Relaxed structures from a DFT study of the reaction Ta-N + HBr → Ta-Br + H-N of one molecule with one Ta-N bond in amorphous Ta3N5

They can include metastable forms, forms that only their symmetry keeps from distorting, and reference structures, such as a clean host or a free molecule. Many lattices were held, and may come from another functional. Learned potentials proposed many of the starting structures, and made any amorphous part.

A cell of the film after the reaction (1 Br, 1 H, 70 N and 42 Ta atoms), relaxed in r2SCAN+rVV10:
114
Lattice="11.4739 -0.0054 -0.1285 -0.0057 10.9407 -0.2157 -0.1286 -0.2214 11.2567" pbc="T T T"
N 1.329 8.036 -0.134
Ta 4.035 4.375 -0.026
Ta 6.965 4.984 0.065
N 3.885 7.161 0.238
N 10.856 3.235 0.393
Ta 2.229 1.657 0.578
Ta 11.033 8.646 0.612
N 10.12 10.402 0.617
N 9.935 7.046 0.873
N 5.769 8.76 0.934
N 7.139 6.653 1.004
N 6.387 0.636 1.062
N 7.563 3.327 1.06
N 2.682 3.485 1.082
Ta 10.703 1.402 1.168
Ta 11.023 5.078 1.156
N 3.427 0.385 1.422
N 5.088 5.033 1.484
N 1.311 5.884 1.459
Ta 2.414 7.51 1.514
Ta 5.134 10.392 1.746
N 0.943 1.079 2.159
Ta 5.439 7.061 2.271
N 0.804 8.92 2.354
N 3.529 8.991 2.441
H 6.441 1.81 2.611
Ta 8.426 6.807 2.609
Ta 2.034 10.476 2.553
N 9.693 1.96 2.726
N 9.55 4.989 2.709
Ta 2.265 4.639 2.822
Ta 8.405 3.37 2.892
N 0.4 4.087 2.861
N 3.475 6.438 2.998
Ta 5.341 4.043 3.236
N 7.395 8.202 3.316
N 6.78 5.629 3.396
Br 8.206 10.785 3.437
N 6.523 2.431 3.455
N 3.623 3.259 3.578
N 5.451 10.534 3.693
N 10.109 7.597 3.855
N 5.299 7.643 4.335
Ta 3.416 8.303 4.343
Ta 10.821 4.282 4.373
Ta 0.135 8.704 4.401
N 2.145 10.251 4.441
Ta 10.09 1.304 4.682
N 10.869 10.499 4.652
N 1.988 4.696 4.826
N 8.993 3.386 4.863
N 1.726 7.478 4.866
Ta 6.646 9.178 4.933
Ta 5.843 1.193 5.106
N 5.172 4.564 5.116
N 0.101 2.553 5.164
Ta 6.245 6.183 5.455
N 8.188 5.874 5.573
N 4.016 1.642 5.692
Ta 3.501 3.713 5.705
N 11.075 5.543 5.826
Ta 9.683 6.999 5.874
N 8.528 8.826 6.022
N 3.945 9.196 6.028
Ta 1.702 6.043 6.172
Ta 3.097 0.066 6.28
N 6.866 2.464 6.253
N 11.282 8.454 6.291
N 6.556 -0.075 6.403
N 9.496 1.095 6.517
Ta 9.98 10.124 6.52
Ta 7.955 3.95 6.65
N 3.577 5.809 6.735
N 6.234 8.022 6.723
Ta 0.534 2.392 7.063
N 1.529 0.749 7.244
N 1.782 3.82 7.216
N 6.489 5.189 7.303
Ta 7.672 1.154 7.661
N 4.365 3.31 7.842
Ta 4.708 8.972 7.864
N 9.602 7.117 7.955
Ta 7.724 8.507 8.071
N 8.523 2.991 8.204
Ta 4.793 5.181 8.184
N 1.114 6.492 8.24
N 11.218 10.31 8.151
N 3.85 -0.054 8.269
N 8.625 10.299 8.251
Ta 0.135 8.285 8.392
N 11.192 3.007 8.553
N 4.293 7.36 8.871
N 1.99 8.973 8.879
Ta 4.524 1.768 8.996
Ta 0.991 4.674 8.962
Ta 1.707 -0.013 9.116
N 6.413 1.164 9.152
N 6.147 9.2 9.179
N 7.627 7.304 9.739
N 2.67 5.011 9.838
Ta 10.069 10.58 9.829
Ta 9.769 3.31 9.87
Ta 9.397 6.57 9.862
Ta 2.562 7.122 9.872
N 10.413 8.494 9.906
N 2.773 1.575 9.988
N 10.972 5.112 10.149
N 5.494 5.442 10.082
N 8.452 4.763 10.241
Ta 5.777 7.582 10.454
N 9.054 1.328 10.573
N 0.491 0.465 10.711
N 5.199 2.78 10.741
Ta 6.95 1.594 11.083

A cell of the film after the reaction (1 Br, 1 H, 70 N and 42 Ta atoms), relaxed in r2SCAN+rVV10:
114
Lattice="11.4739 -0.0054 -0.1285 -0.0057 10.9407 -0.2157 -0.1286 -0.2214 11.2567" pbc="T T T"
Ta 3.979 4.265 -0.101
Ta 6.883 4.995 0.09
N 3.797 7.178 0.222
N 10.342 10.563 0.425
Ta 2.21 1.637 0.474
N 10.626 3.294 0.514
Ta 10.861 8.668 0.535
N 9.92 6.911 0.801
N 6.394 0.522 0.852
N 7.045 6.718 0.931
N 5.645 8.737 0.902
N 7.507 3.296 1.002
N 2.611 3.46 1.045
Ta 10.65 1.452 1.22
Ta 10.937 5.108 1.172
N 1.289 5.805 1.309
N 3.364 0.342 1.354
N 4.996 5.011 1.406
Ta 2.195 7.505 1.407
Ta 5.118 10.441 1.627
Br 8.578 9.255 1.849
N 0.921 1.135 2.124
Ta 5.159 7.051 2.098
N 0.702 8.875 2.276
N 3.431 8.966 2.357
Ta 1.943 10.467 2.461
N 9.3 4.946 2.644
N 9.44 1.538 2.743
Ta 8.358 6.779 2.679
Ta 8.334 3.122 2.779
Ta 2.243 4.659 2.784
N 3.263 6.46 2.887
N 0.296 4.304 3.007
Ta 5.395 4.086 3.19
N 6.669 5.873 3.246
N 6.569 2.519 3.492
N 3.694 3.335 3.474
N 5.545 10.608 3.56
N 10.174 7.305 3.89
N 5.162 7.643 4.136
N 7.566 8.117 4.164
Ta 3.317 8.318 4.232
N 2.068 10.312 4.346
Ta 10.535 4.449 4.354
Ta 0.005 8.609 4.376
H 8.428 8.542 4.531
N 10.489 10.322 4.577
Ta 10.066 1.365 4.739
N 8.931 3.222 4.798
N 2.134 4.751 4.797
Ta 5.904 1.354 4.921
N 1.685 7.514 4.884
N 5.25 4.769 5.014
Ta 6.21 9.324 4.994
N 0.037 2.589 5.055
Ta 6.429 6.395 5.357
N 4.056 1.719 5.54
N 8.368 5.777 5.462
Ta 3.613 3.836 5.661
N 4.08 9.384 5.822
N 11.17 5.38 5.92
N 6.92 -0.001 6.105
Ta 3.077 0.198 6.107
Ta 1.705 6.043 6.17
Ta 9.82 6.882 6.22
N 6.792 2.498 6.284
N 11.327 8.375 6.358
N 8.706 8.584 6.508
N 9.714 1.139 6.643
Ta 7.895 4.015 6.584
Ta 10.013 10.024 6.572
N 3.586 5.827 6.72
N 6.072 8.123 6.724
Ta 0.479 2.441 6.99
N 1.497 0.806 7.149
N 1.773 3.84 7.187
N 6.531 5.344 7.196
Ta 7.8 1.26 7.595
N 4.41 3.369 7.761
Ta 4.401 8.973 7.831
N 3.837 0.062 8.073
N 8.556 3.112 8.119
Ta 4.855 5.243 8.114
N 10.063 6.666 8.141
Ta 7.463 8.788 8.139
N 11.329 10.197 8.15
N 1.251 6.495 8.232
N 8.624 10.445 8.28
N 11.196 2.983 8.55
Ta 0.159 8.207 8.583
N 2.275 8.999 8.719
N 4.325 7.25 8.845
Ta 4.592 1.801 8.86
Ta 0.989 4.664 8.918
Ta 1.807 0.031 8.99
N 6.472 1.213 9.027
N 5.815 9.312 9.152
N 7.588 7.428 9.52
Ta 10.133 10.708 9.741
Ta 9.772 3.346 9.847
N 2.666 4.958 9.802
Ta 2.607 7.073 9.807
N 2.908 1.581 9.948
Ta 9.35 6.451 9.938
N 10.199 8.534 9.855
N 5.494 5.443 10.05
N 8.345 4.761 10.181
N 10.98 5.037 10.194
Ta 5.762 7.562 10.403
N 0.57 0.607 10.546
N 9.059 1.406 10.507
N 5.23 2.771 10.658
N 1.052 7.846 10.909
Ta 6.947 1.587 10.984

A cell of the film after the reaction (1 Br, 1 H, 70 N and 42 Ta atoms), relaxed in r2SCAN+rVV10:
114
Lattice="11.4739 -0.0054 -0.1285 -0.0057 10.9407 -0.2157 -0.1286 -0.2214 11.2567" pbc="T T T"
N 1.371 8.063 -0.106
Ta 4.065 4.374 0.007
Ta 6.993 4.983 0.083
N 3.903 7.145 0.265
N 10.85 3.23 0.424
Ta 2.226 1.678 0.598
Ta 11.061 8.632 0.627
N 10.14 10.372 0.627
N 9.944 7.036 0.936
N 6.425 0.562 1.011
N 7.631 3.323 1.04
N 7.195 6.641 1.028
N 5.778 8.763 0.964
N 2.684 3.505 1.107
Ta 10.691 1.402 1.188
Ta 11.03 5.079 1.181
N 3.425 0.413 1.445
N 5.147 5.015 1.493
N 1.299 5.91 1.507
Ta 2.45 7.511 1.546
Ta 5.137 10.427 1.751
N 0.932 1.087 2.169
Ta 5.487 7.057 2.308
N 0.804 8.93 2.378
H 7.617 8.898 2.452
N 3.519 9.017 2.455
Ta 8.556 6.754 2.596
Ta 2.032 10.487 2.576
N 9.503 4.97 2.743
N 9.68 1.924 2.755
Ta 8.327 3.287 2.921
N 0.383 4.091 2.89
Ta 2.257 4.648 2.858
N 3.511 6.438 3.016
N 7.305 8.24 3.189
Ta 5.343 4.069 3.286
N 6.763 5.697 3.443
Br 8.168 10.86 3.542
N 6.534 2.564 3.56
N 3.618 3.278 3.614
N 5.434 10.525 3.704
N 10.083 7.62 3.823
Ta 10.794 4.285 4.396
N 5.324 7.666 4.378
Ta 3.45 8.335 4.362
Ta 0.138 8.706 4.417
N 2.153 10.273 4.465
N 10.865 10.489 4.645
Ta 10.135 1.323 4.712
N 9.013 3.373 4.896
N 1.995 4.732 4.852
N 1.758 7.515 4.891
Ta 5.857 1.271 4.98
Ta 6.626 9.241 5.028
N 0.131 2.573 5.188
N 5.132 4.607 5.177
Ta 6.214 6.193 5.495
N 8.173 5.875 5.577
N 4.043 1.666 5.673
Ta 3.49 3.724 5.739
N 11.073 5.575 5.815
Ta 9.656 6.993 5.889
N 8.51 8.828 6.012
N 4.001 9.242 6.037
Ta 1.711 6.074 6.199
Ta 3.132 0.102 6.286
N 6.851 2.455 6.304
N 11.27 8.45 6.297
N 6.555 -0.033 6.376
N 9.54 1.099 6.548
Ta 9.979 10.121 6.533
Ta 7.943 3.942 6.67
N 3.569 5.846 6.79
N 6.224 8.041 6.772
Ta 0.535 2.403 7.098
N 1.774 3.839 7.242
N 1.554 0.775 7.257
N 6.506 5.211 7.35
Ta 7.671 1.158 7.666
N 4.363 3.318 7.869
N 9.56 7.104 7.947
Ta 4.691 8.981 7.906
Ta 7.717 8.51 8.102
N 8.545 2.984 8.213
Ta 4.803 5.19 8.219
N 11.234 10.316 8.153
N 3.856 -0.031 8.284
N 1.098 6.491 8.273
N 8.637 10.281 8.258
Ta 0.176 8.305 8.401
N 11.21 3.009 8.602
N 4.309 7.357 8.911
N 2.025 8.979 8.862
Ta 4.538 1.779 9.02
Ta 1 4.677 9.002
Ta 1.728 0.006 9.123
N 6.428 1.17 9.16
N 6.136 9.211 9.207
Ta 9.407 6.563 9.829
N 7.656 7.353 9.803
Ta 10.091 10.571 9.844
Ta 9.766 3.305 9.894
N 2.683 5.015 9.87
Ta 2.582 7.115 9.902
N 10.455 8.466 9.909
N 2.774 1.588 10.008
N 5.512 5.444 10.11
N 8.457 4.777 10.209
N 10.986 5.12 10.198
Ta 5.79 7.588 10.49
N 9.077 1.308 10.579
N 0.501 0.458 10.719
N 5.208 2.763 10.773
Ta 6.964 1.577 11.094

A cell of the film after the reaction (1 Br, 1 H, 70 N and 42 Ta atoms), relaxed in r2SCAN+rVV10:
114
Lattice="11.1977 0.3115 -0.0733 0.3127 11.1717 0.2316 -0.0742 0.232 11.2453" pbc="T T T"
N 9.392 9.921 0.164
N 4.347 10.43 0.202
N 5.831 2.751 0.272
Ta 9.09 6.105 0.277
Ta 3.953 8.424 0.336
N 0.768 2.798 0.54
Ta 3.336 5.089 0.626
N 7.152 5.267 0.596
Ta 7.943 0.37 0.704
N 6.836 10.159 1.031
Ta 11.387 11.06 1.057
N 1.497 0.493 1.173
N 10.841 7.154 1.169
N 8.141 7.566 1.372
N 9.744 1.211 1.459
N 3.835 6.697 1.497
Ta 2.327 2.293 1.901
Ta 10.406 3.539 1.863
N 3.738 3.699 1.868
Ta 5.513 2.589 2.131
Ta 9.604 8.639 2.092
Ta 5.226 10.508 2.113
N 4.056 1.105 2.221
N 0.461 9.176 2.227
N 7.184 1.367 2.306
N 9.302 5.147 2.322
N 3.752 9.114 2.318
N 0.827 4.229 2.717
Ta 7.473 5.924 2.731
N 6.423 4.22 2.881
Ta 0.423 6.117 3.125
N 9.079 10.198 3.181
Ta 8.971 1.069 3.397
Ta 2.004 9.189 3.386
N 10.415 2.52 3.504
Ta 4.259 6.956 3.541
N 6.212 7.432 3.482
N 1.999 7.177 3.722
N 2.133 2.082 3.784
N 9.791 7.564 3.754
N 5.462 10.5 4.11
Ta 3.593 0.858 4.318
N 4.192 5.238 4.284
N 2.444 10.651 4.638
N 5.153 2.287 4.664
Ta 0.565 3.41 4.726
Ta 6.745 3.664 4.736
N 8.088 2.263 4.77
N 7.766 5.451 4.796
Ta 6.086 8.909 4.929
N 0.324 5.579 4.998
N 0.627 8.979 5.042
Ta 9.716 9.319 4.972
N 4.274 8.063 5.243
N 10.161 11.382 5.314
Ta 9.517 5.967 5.584
N 10.09 4.077 5.775
N 7.979 9.203 5.782
N 2.113 3.615 5.907
Ta 3.761 4.622 5.997
Ta 1.149 7.347 5.988
Ta 0.866 10.887 5.951
N 0.413 1.683 6.144
Ta 9.449 2.237 6.204
N 3.369 1.034 6.345
N 5.71 4.069 6.462
N 10.401 7.826 6.467
Ta 4.998 2 6.731
N 6.508 0.747 6.822
N 3.091 6.253 6.807
N 5.68 9.29 6.926
Ta 4.267 7.992 7.316
N 2.225 8.461 7.331
Ta 2.009 2.225 7.401
N 8.152 3.197 7.39
N 8.684 6.082 7.372
Ta 7.309 10.112 7.508
Ta 6.958 5.166 7.56
N 8.99 0.683 7.788
H 2.798 5.949 7.751
N 0.508 10.412 7.779
N 3.63 3.316 7.918
Br 0.626 5.321 7.915
N 5.696 6.597 8.099
Ta 7.495 1.739 8.459
Ta 9.663 7.471 8.476
N 8.762 9.226 8.732
N 2.433 0.464 8.779
N 5.415 1.674 8.864
Ta 1.966 9.518 8.949
N 0.758 2.651 9.05
N 4.025 9.248 9.043
Ta 10.296 10.535 9.117
N 11.272 8.67 9.198
N 6.776 4.329 9.307
N 6.575 10.302 9.44
Ta 4.658 11.013 9.625
Ta 4.51 3.221 9.795
N 8.005 7.186 9.934
N 10.345 6.309 9.996
Ta 6.059 6.399 10.187
Ta 1.54 1.367 10.346
Ta 0.116 4.106 10.275
N 4.418 5.236 10.348
N 7.933 1.761 10.408
N 0.506 10.964 10.43
Ta 7.535 9.123 10.681
N 3.182 2.399 10.797
N 2.152 8.451 10.759
Ta 7.486 3.727 10.938
N 1.527 5.443 10.933
Ta 0.648 7.179 10.853
N 5.693 8.082 10.969
N 9.471 4.219 11.17

A cell of the film after the reaction (1 Br, 1 H, 70 N and 42 Ta atoms), relaxed in r2SCAN+rVV10:
114
Lattice="11.4739 -0.0054 -0.1285 -0.0057 10.9407 -0.2157 -0.1286 -0.2214 11.2567" pbc="T T T"
Ta 4.027 4.429 -0.04
Ta 6.963 4.936 0.084
N 3.836 6.917 0.25
N 10.627 3.168 0.514
N 10.08 10.305 0.543
Ta 11.017 8.57 0.581
Ta 2.222 1.719 0.652
N 6.396 0.473 0.834
N 9.874 7.019 0.918
N 7.602 3.268 1.017
N 2.591 3.587 1.034
N 7.126 6.606 1.017
N 5.765 8.661 1.009
Ta 10.575 1.298 1.196
Ta 10.942 5.06 1.182
N 5.106 4.972 1.501
Ta 2.393 7.512 1.479
N 1.145 6.029 1.652
Ta 5.155 10.422 1.704
N 3.45 0.698 1.774
N 0.841 1.08 2.125
Ta 5.396 7.006 2.258
N 0.771 8.964 2.314
N 3.46 9.07 2.449
Ta 8.458 6.788 2.645
Ta 2.005 10.557 2.614
N 9.506 4.902 2.747
N 9.421 1.564 2.766
N 0.387 3.978 2.792
Ta 2.216 4.662 2.823
Ta 8.371 3.181 2.858
N 3.439 6.469 2.986
Ta 5.35 4.041 3.266
N 6.688 5.746 3.402
N 7.659 8.351 3.373
N 6.577 2.542 3.546
N 3.597 3.308 3.572
N 5.769 10.564 3.56
N 10.159 7.475 3.826
Ta 10.891 4.213 4.339
N 5.298 7.721 4.273
Ta 3.38 8.304 4.306
Ta 0.071 8.708 4.331
N 1.99 10.284 4.494
N 10.469 10.368 4.516
Ta 10.041 1.354 4.746
N 9.05 3.272 4.849
N 1.864 4.662 4.813
Ta 5.924 1.273 4.941
N 1.702 7.501 4.911
Ta 6.734 9.186 4.863
N 0.139 2.402 5.097
N 5.079 4.627 5.136
Ta 6.182 6.221 5.438
N 8.132 5.846 5.479
N 4.061 1.615 5.585
Ta 3.436 3.699 5.681
N 11.026 5.474 5.816
Ta 9.659 6.925 5.828
N 3.993 9.302 5.936
N 8.52 8.718 6
N 7.027 0.045 6.066
Ta 1.637 6.027 6.189
N 11.216 8.448 6.248
Ta 3.079 0.124 6.252
N 6.834 2.485 6.317
Ta 9.94 10.067 6.482
Ta 7.929 3.979 6.62
N 9.776 1.166 6.695
N 3.492 5.785 6.748
N 6.163 8.053 6.703
Ta 0.393 2.291 7.115
N 1.64 3.783 7.193
N 1.549 0.791 7.324
N 6.474 5.235 7.298
Ta 7.762 1.215 7.646
N 4.304 3.283 7.793
Ta 4.509 8.926 7.814
N 9.501 7.007 7.904
Ta 7.73 8.423 7.97
N 11.23 10.268 8.132
N 3.89 -0.017 8.193
N 8.559 3.056 8.165
Ta 4.772 5.168 8.177
N 8.578 10.213 8.206
N 1.017 6.407 8.25
Ta 0.16 8.267 8.324
N 2.056 8.85 8.475
N 11.219 2.904 8.693
N 4.375 7.241 8.85
Ta 4.49 1.791 8.986
Ta 0.988 4.589 8.976
N 6.417 1.163 9.068
N 6.077 9.205 9.098
Ta 1.735 -0.042 9.166
H 6.272 10.122 9.512
N 2.704 5 9.752
Ta 9.361 6.532 9.807
Ta 2.56 7.094 9.791
N 7.618 7.368 9.769
Ta 10.064 10.512 9.787
Ta 9.745 3.286 9.915
N 10.423 8.405 9.857
N 2.752 1.607 10.021
N 5.521 5.404 10.075
N 8.417 4.759 10.207
N 10.964 5.051 10.233
N 9.02 1.25 10.477
Ta 5.77 7.503 10.499
N 0.502 0.389 10.707
N 5.199 2.799 10.722
Br 3.53 9.664 10.658
Ta 6.933 1.578 11.015
N 1.182 7.72 11.027

A cell of the film after the reaction (1 Br, 1 H, 70 N and 42 Ta atoms), relaxed in r2SCAN+rVV10:
114
Lattice="11.1977 0.3115 -0.0733 0.3127 11.1717 0.2316 -0.0742 0.232 11.2453" pbc="T T T"
Ta 9.147 6.084 0.159
N 9.444 10.016 0.195
N 5.759 2.684 0.325
Ta 4.017 8.169 0.391
N 0.503 2.513 0.521
Ta 3.339 5.172 0.48
N 7.195 5.279 0.589
Ta 7.776 0.318 0.878
N 10.95 7.244 0.959
N 6.792 10.081 1.02
Ta 11.219 11.417 1.025
N 1.632 0.518 1.092
N 8.233 7.592 1.249
H 2.676 10.987 1.427
N 9.613 1.42 1.587
N 4.09 6.591 1.631
Ta 2.231 2.446 1.829
Ta 10.311 3.501 1.838
N 3.685 3.777 1.871
Ta 9.706 8.727 1.852
Ta 5.133 10.484 2.087
N 3.978 1.106 2.191
Ta 5.358 2.654 2.192
N 9.453 5.304 2.249
N 3.679 9.101 2.314
N 0.371 9.542 2.344
N 7.068 1.379 2.382
N 0.821 4.097 2.586
Ta 7.476 5.961 2.678
N 6.37 4.294 2.84
Ta 0.225 5.979 2.979
N 8.926 10.287 3.022
Ta 1.908 9.146 3.41
Ta 8.852 1.173 3.502
N 6.269 7.368 3.5
N 10.227 2.696 3.64
N 9.887 7.702 3.596
Ta 4.248 6.796 3.655
N 1.891 7.119 3.683
N 2.108 2.131 3.757
N 5.439 10.463 4.072
Ta 3.581 0.876 4.267
N 5.136 2.242 4.585
N 4.198 5.19 4.583
N 2.412 10.647 4.585
Ta 0.588 3.3 4.661
Ta 6.691 3.758 4.708
N 7.908 5.364 4.672
Ta 9.635 9.431 4.651
N 0.232 5.412 4.822
N 7.995 2.309 4.903
Ta 6.11 8.87 4.887
N 0.471 8.933 5.062
N 4.316 8.043 5.214
N 10.159 11.417 5.233
Ta 9.589 5.781 5.686
N 8.068 9.172 5.725
Ta 1.234 7.179 5.824
Ta 0.898 10.718 5.921
N 0.466 1.589 6.043
N 2.011 3.752 6.018
N 10.206 4.02 6.102
N 3.368 1.04 6.3
Ta 9.433 2.223 6.273
Ta 3.613 4.767 6.393
N 5.72 4.04 6.455
N 10.698 7.335 6.647
Ta 5.011 1.995 6.663
N 6.459 0.681 6.829
N 2.754 6.38 6.95
N 2.255 8.755 6.862
N 5.81 9.105 6.931
Ta 1.973 2.229 7.264
Ta 4.275 7.925 7.28
N 8.589 6.075 7.378
N 8.142 3.142 7.511
Ta 7.382 10.068 7.478
Ta 6.938 5.046 7.625
N 8.901 0.646 7.739
N 0.457 10.539 7.832
N 3.684 3.294 7.908
N 5.606 6.463 8.093
Ta 9.692 7.436 8.389
Ta 7.401 1.686 8.542
Ta 1.903 9.398 8.583
N 2.39 0.391 8.755
N 8.857 9.217 8.773
N 5.347 1.566 8.872
N 0.847 2.79 8.912
N 3.942 9.118 8.925
N 0.262 8.268 9.138
Ta 10.272 10.691 9.118
N 6.739 4.194 9.366
N 6.585 10.221 9.399
Ta 4.638 10.871 9.547
N 10.47 6.179 9.738
Ta 4.48 3.135 9.82
N 8.021 7.124 9.868
N 10.903 0.764 10.1
Ta 1.551 1.397 10.184
Ta 0.039 3.986 10.247
Ta 6.087 6.35 10.206
N 4.52 5.088 10.353
N 7.847 1.669 10.477
N 2.779 7.184 10.625
Ta 7.578 9.084 10.642
Ta 0.813 7.016 10.655
N 3.034 2.551 10.852
N 5.76 8.063 10.95
Ta 7.425 3.626 11.007
N 1.416 5.076 11.008
N 9.392 4.241 11.161
Br 1.598 9.448 11.279
N 4.319 10.558 11.357

A cell of the film with the gas or its products, at a minimum along the reaction's path (1 Br, 1 H, 70 N and 42 Ta atoms), relaxed in r2SCAN+rVV10:
114
Lattice="11.496 -0.0152 -0.0199 -0.0121 10.8739 -0.235 -0.017 -0.2345 10.8884" pbc="T T T"
N 4.55 7.476 -0.002
N 0.515 0.821 0.164
Ta 2.418 1.864 0.267
N 1.075 3.427 0.479
Ta 2.59 7.818 0.514
N 4.553 1.366 0.656
Ta 10.251 3.876 0.773
Ta 10.14 0.493 0.939
Ta 6.631 1.088 0.907
N 8.367 4.586 0.872
N 9.226 9.436 1.119
N 6.968 7.259 1.187
N 0.875 8.293 1.474
Ta 1.865 4.894 1.617
N 3.461 9.348 1.688
Ta 5.254 8.375 1.778
N 6.048 10.156 1.803
N 2.325 0.8 1.891
N 8.484 1.248 1.964
Ta 7.104 5.5 2.248
Ta 1.369 9.985 2.236
Ta 4.195 0.423 2.343
N 0.203 5.54 2.269
N 2.813 6.599 2.262
H 0.827 2.257 2.406
N 10.995 10.759 2.375
N 10.452 3.37 2.67
N 5.936 1.612 2.857
N 5.363 4.718 2.858
N 2.487 4.007 3.203
Ta 0.794 7.252 3.228
Ta 9.599 9.575 3.172
N 5.141 7.354 3.446
N 7.761 3.749 3.522
N 10.463 7.915 3.548
Ta 9.102 2.378 3.615
Br 0.75 1.723 3.766
Ta 3.781 5.772 3.833
N 7.844 6.363 3.797
N 7.73 9.076 3.804
Ta 6.76 0.054 3.985
N 1.564 9.208 3.973
Ta 5.905 3.191 4.081
N 3.597 1.194 4.236
Ta 0.028 4.464 4.174
N 1.712 6.09 4.616
N 5.329 9.847 4.569
N 8.689 0.542 4.676
N 10.383 5.773 4.752
Ta 6.452 8.009 4.754
Ta 2.72 2.818 5.002
N 4.296 4.041 5.153
Ta 8.399 5.116 5.214
N 10.598 9.707 5.201
N 9.938 3.205 5.325
N 6.09 1.446 5.423
Ta 10.239 7.651 5.638
N 3.997 6.509 5.797
Ta 1.081 9.863 5.808
Ta 4.37 0.371 5.888
N 6.873 3.833 5.922
N 1.128 3.907 5.897
N 6.768 6.272 5.999
N 0.851 0.947 6.061
Ta 9.147 10.611 6.232
N 0.482 7.757 6.424
N 3.068 9.81 6.511
Ta 11.327 2.431 6.616
Ta 1.823 5.886 6.619
N 3.231 2.049 6.699
Ta 5.3 4.97 6.686
N 6.122 8.672 6.792
N 8.79 8.664 6.752
N 9.252 6.116 6.861
Ta 6.717 2.28 7.229
Ta 4.282 7.77 7.284
Ta 7.632 7.204 7.515
N 7.569 0.342 7.644
N 10.111 0.995 7.64
N 2.504 7.431 7.932
N 0.652 9.85 7.932
N 5.126 0.778 7.959
N 2.893 4.701 7.97
N 5.437 3.544 8.113
N 0.393 5.748 8.092
N 8.23 2.965 8.306
N 5.2 6.327 8.296
Ta 3.89 2.232 8.425
Ta 6.255 9.931 8.383
N 0.53 2.634 8.492
Ta 0.64 7.925 8.591
Ta 2.75 9.888 8.555
Ta 9.988 5.823 8.816
N 4.514 9.232 8.9
Ta 0.146 0.682 9.143
N 7.955 5.769 9.121
N 7.187 8.222 9.233
N 2.459 0.847 9.314
Ta 8.551 1.19 9.306
Ta 1.169 4.229 9.417
N 10.278 7.621 9.405
N 9.904 10.468 9.596
Ta 3.918 5.165 9.653
Ta 7.42 3.964 9.997
N 1.824 8.723 9.962
N 3.248 3.318 10.105
N 7.379 10.513 10.094
N 10.834 4.785 10.201
Ta 8.87 8.948 10.188
Ta 6.34 6.715 10.287
N 7.002 2.101 10.386
N 5.75 4.775 10.547
N 9.858 2.05 10.634
N 2.223 5.73 10.582

A cell of the film with the gas or its products, at a minimum along the reaction's path (1 Br, 1 H, 70 N and 42 Ta atoms), relaxed in r2SCAN+rVV10:
114
Lattice="11.496 -0.0152 -0.0199 -0.0121 10.8739 -0.235 -0.017 -0.2345 10.8884" pbc="T T T"
N 0.499 0.834 0.009
N 4.535 7.544 0.031
Ta 2.273 1.847 0.257
N 0.983 3.459 0.434
N 4.479 1.38 0.635
Ta 2.594 7.874 0.598
Ta 10.208 3.868 0.772
Ta 10.195 0.494 0.877
Ta 6.636 1.092 0.907
N 8.308 4.584 0.86
N 9.278 9.441 1.081
N 6.957 7.28 1.181
Ta 1.799 4.951 1.489
N 0.865 8.356 1.557
Ta 5.268 8.406 1.813
N 3.439 9.389 1.751
N 6.004 10.2 1.786
N 2.235 0.885 1.945
N 8.43 1.21 1.973
Ta 4.151 0.477 2.3
N 0.192 5.519 2.271
Ta 7.125 5.541 2.259
N 2.79 6.613 2.268
Ta 1.376 10.031 2.356
H 3.428 3.334 2.516
N 10.998 -0.049 2.606
N 10.505 3.282 2.642
N 5.902 1.657 2.842
N 5.398 4.747 2.865
N 2.725 3.947 2.961
Ta 9.606 9.595 3.133
Ta 0.795 7.274 3.274
N 7.797 3.753 3.523
N 5.169 7.37 3.479
Ta 9.131 2.352 3.587
N 10.447 7.922 3.56
N 7.707 9.102 3.662
Ta 3.813 5.792 3.782
N 7.866 6.386 3.816
Ta 6.748 0.086 3.935
N 1.554 9.138 4.047
Br 0.727 1.617 4.127
Ta 5.956 3.209 4.087
N 3.604 1.198 4.236
Ta 11.466 4.419 4.152
N 1.702 5.938 4.544
N 5.373 9.856 4.592
N 8.679 0.518 4.655
N 10.354 5.751 4.727
Ta 6.509 8.072 4.763
Ta 2.784 2.825 5.03
N 4.312 4.071 5.119
Ta 8.361 5.095 5.223
N 9.915 3.184 5.318
N 10.598 9.704 5.26
N 6.069 1.466 5.406
Ta 10.204 7.623 5.625
N 3.901 6.51 5.781
Ta 4.37 0.367 5.907
N 6.854 3.834 5.949
N 1.128 3.885 5.863
N 6.698 6.262 5.966
Ta 1.059 9.72 5.951
Ta 9.067 10.575 6.191
N 0.47 7.647 6.422
Ta 11.357 2.344 6.548
Ta 1.819 5.815 6.572
N 8.641 8.604 6.584
N 3.109 9.695 6.562
N 3.1 1.974 6.672
Ta 5.253 4.975 6.703
N 0.818 0.686 6.75
N 9.2 6.106 6.844
N 6.065 8.672 6.81
Ta 6.673 2.261 7.239
Ta 4.203 7.822 7.2
Ta 7.542 7.157 7.506
N 7.516 0.33 7.641
N 9.995 1.008 7.609
N 5.084 0.845 7.908
N 2.943 4.581 7.886
N 2.531 7.252 8.015
N 0.657 9.618 8.028
N 5.419 3.557 8.142
N 0.366 5.672 8.068
N 8.186 2.967 8.324
N 5.193 6.367 8.268
Ta 3.789 2.322 8.411
N 0.426 2.674 8.436
Ta 6.222 9.94 8.402
Ta 2.732 9.878 8.634
Ta 0.717 7.751 8.703
Ta 9.932 5.793 8.786
Ta 0.1 0.587 8.89
N 4.496 9.248 8.935
N 7.899 5.755 9.113
N 7.176 8.232 9.214
N 2.489 0.86 9.275
Ta 8.52 1.199 9.3
Ta 1.104 4.192 9.389
N 10.254 7.587 9.371
N 9.892 10.455 9.519
Ta 3.86 5.24 9.59
Ta 7.322 3.965 9.988
N 1.845 8.712 10.026
N 3.135 3.371 10.075
N 7.373 10.509 10.106
N 10.767 4.774 10.187
Ta 8.877 8.943 10.156
Ta 6.297 6.749 10.284
N 6.925 2.099 10.364
N 5.646 4.817 10.523
N 2.148 5.797 10.563
N 9.766 2.04 10.681
